Calculations on Na6OSe2 (P-3m1) with SevenNet-l3i5+D3(BJ) (machine-learned potential) yield an enthalpy of formation of -1.2 eV/atom.
With DFT (LDA), we obtain for SnSi2Ge4C (Pm) (remark: doubtful: it includes the strain energy of another functional's geometry) an enthalpy of formation of 0.3 eV/atom.